Calculated properties

formula  symmetry  functional  modulus of rigidity [GPa]  Young's modulus (Y) [GPa]
In32 P31 Si1  P-43m  r2SCAN+rVV10  29  77